Simulation summary

Crystal	Symmetry	Method	Energy of mixing from ZrS2I2 and ZrO2I2 in the P-1 structure [meV/atom]
ZrSOI₂	P1̄	rev-vdW-DF2	-78.00